Task: estimate the ωB97X-D3(BJ) result for gaseous OsBr2⁻ (quartet, anion of: osmium dibromide).
Answer: Hirshfeld charge on Os -0.25 e, Hirshfeld charge on each Br atom -0.37 e, integrated spin density on the Os atom (Hirshfeld partitioning) 2.69 and spin population (Hirshfeld) of each bromine atom 0.15

Task: estimate the ωB97X-D3(BJ) result for gaseous OsO4⁻ (doublet, anion of: osmium tetroxide).
Answer: Hirshfeld charge on Os 0.68 e, Hirshfeld charge on each O atom -0.42 e, integrated spin density on the Os atom (Hirshfeld partitioning) 0.53 and spin population (Hirshfeld) of each oxygen atom 0.12